Computed values

Mn2CoNiAs2 (space group R3m), at 6 GPa | DFT (PBEsol) | calculated VBM–CBM gap 0.0 eV